DFT results

When Pt₃AgCu₄ (P2/m) is calculated with PBEsol, the volume is 13.6 Å³/atom.

When LiHgBi (Cmcm) is calculated with LDA, the density of states within about 0.2 eV of the Fermi level is 0.392 states/eV per atom.

When InAl2P3 (C2/m) (at 1 GPa) is calculated with HSE06, the calculated smallest direct gap is 1.301 eV.

When CdHgZn₂S₄ (Ama2) is calculated with PBEsol, the energy of formation is -0.59 eV/atom.